{"formula": "Cr2Mo2FeCoB4", "sg": "P2/m", "xc": "PBE", "density of states within about 0.4 eV of the Fermi energy [states/eV per atom]": 0.784, "spin polarization near E_F [%]": -1.79, "largest atomic spin magnetic moment [μB]": 1.728, "mixing energy relative to Mo4FeCoB4 and Cr4FeCoB4 in the P4/m structure [meV atom⁻¹]": 27.44}
{"formula": "diruthenium trioxide (Ru2O3)", "sg": "No. 15", "xc": "PBE", "density of states within about 0.4 eV of the Fermi energy [states/eV per atom]": 0.492, "VRH shear modulus G [GPa]": 99.58, "Hill-averaged Young's modulus [GPa]": 263.5}
{"formula": "Co3PtGeSi3", "sg": "No. 146", "case": "neutral Co(Pt) defect, 32-atom cell", "xc": "r2SCAN", "density of states within about 0.4 eV of the Fermi energy [states/eV per atom]": 0.344}
{"formula": "Be2GaTi3", "sg": "No. 164", "xc": "r2SCAN", "density of states within about 0.4 eV of the Fermi energy [states/eV per atom]": 0.620}
{"formula": "HfSTe", "sg": "P-6m2", "case": "Se substituting for S, 1 in 8", "xc": "PBE+D3(BJ)", "density of states within about 0.4 eV of the Fermi energy [states/eV per atom]": 0.547}
{"formula": "TaMoS4", "sg": "No. 187", "xc": "PBE+D3(BJ)", "density of states within about 0.4 eV of the Fermi energy [states/eV per atom]": 0.327, "VRH shear modulus G [GPa]": 36.91, "Hill-averaged Young's modulus [GPa]": 92.18, "elastic modulus C11 [GPa]": 212.7, "elastic modulus C12 [GPa]": 61.61, "elastic modulus C13 [GPa]": 8.89}
{"formula": "Ti3MoAl8", "sg": "Amm2", "case": "neutral Ti vacancy (site 3 of 3), 36-atom cell", "xc": "r2SCAN", "density of states within about 0.4 eV of the Fermi energy [states/eV per atom]": 0.446}
{"formula": "TiPtSe4", "sg": "P-3m1", "case": "Sb substituting for Pt, 1 in 6", "xc": "GFN1-xTB (tight binding)", "remark": "doubtful: it relaxed to a cell whose proportions differ from the given one's by over 8%", "density of states within about 0.4 eV of the Fermi energy [states/eV per atom]": 0.886}
{"formula": "HfZrN2", "sg": "P4/nmm", "case": "O substituting for N (next to 5 Hf and 1 Zr), 1 in 16", "xc": "PBEsol", "density of states within about 0.4 eV of the Fermi energy [states/eV per atom]": 0.327}
{"formula": "α-tungsten monoboride", "case": "Ta(W) defect, 5% Ta", "xc": "r2SCAN", "density of states within about 0.4 eV of the Fermi energy [states/eV per atom]": 0.293}
{"formula": "Hf2Ni8As3P", "sg": "Amm2", "xc": "r2SCAN", "density of states within about 0.4 eV of the Fermi energy [states/eV per atom]": 0.669, "mixing energy relative to HfNi4As2 and HfNi4P2 in the P42/mnm structure [meV atom⁻¹]": 1.977}
{"formula": "ordered Ta0.5Nb0.5WS4", "case": "two-dimensional crystal", "xc": "PBEsol", "density of states within about 0.4 eV of the Fermi energy [states/eV per atom]": 0.420}
{"formula": "LaCo3NiZn", "sg": "No. 187", "xc": "PBEsol", "remark": "doubtful", "density of states within about 0.4 eV of the Fermi energy [states/eV per atom]": 1.053}
{"formula": "dizirconium silicide (Zr2Si)", "sg": "No. 140", "xc": "PBEsol", "density of states within about 0.4 eV of the Fermi energy [states/eV per atom]": 0.567}
{"formula": "CuAl3", "sg": "No. 12", "case": "Si(Al) defect (next to 8 Al and 4 Cu), 1 in 27", "xc": "RPBE", "density of states within about 0.4 eV of the Fermi energy [states/eV per atom]": 0.335}
{"formula": "YRu3B2", "sg": "No. 191", "case": "C(B) defect, 16.7% C", "xc": "rev-vdW-DF2", "density of states within about 0.4 eV of the Fermi energy [states/eV per atom]": 0.622}
{"formula": "MnRhAs", "sg": "No. 189", "case": "Cu(Rh) defect, 11.1% Cu", "xc": "PBEsol", "density of states within about 0.4 eV of the Fermi energy [states/eV per atom]": 0.534, "spin polarization near E_F [%]": -36.98, "total spin magnetic moment of the cell [μB]": 28.37, "largest atomic spin magnetic moment [μB]": 3.255}
{"formula": "hexagonal vanadium diboride", "xc": "LDA", "density of states within about 0.4 eV of the Fermi energy [states/eV per atom]": 0.411}
{"formula": "Ta3TiC4", "sg": "Cmmm", "xc": "r2SCAN", "density of states within about 0.4 eV of the Fermi energy [states/eV per atom]": 0.296}
{"formula": "PtNiTe2", "sg": "P-3m1", "xc": "PBE", "density of states within about 0.4 eV of the Fermi energy [states/eV per atom]": 0.642}
{"formula": "Tl2SbBi", "sg": "No. 123", "xc": "optB88-vdW", "density of states within about 0.4 eV of the Fermi energy [states/eV per atom]": 0.515}
{"formula": "ordered Ge0.25Si0.75", "sg": "No. 5", "case": "Sb(Ge) defect, 25% Sb", "xc": "PBE", "density of states within about 0.4 eV of the Fermi energy [states/eV per atom]": 0.251}
{"formula": "LaAu2Si2", "sg": "No. 139", "case": "neutral Si(Au) defect, 25-atom cell", "xc": "PBE", "density of states within about 0.4 eV of the Fermi energy [states/eV per atom]": 0.304}
{"formula": "ordered Al2.5In0.5GaN3As", "sg": "No. 44", "xc": "PBEsol", "remark": "doubtful: the k-mesh, or the interpolation on it, may be too coarse", "density of states within about 0.4 eV of the Fermi energy [states/eV per atom]": 0.083}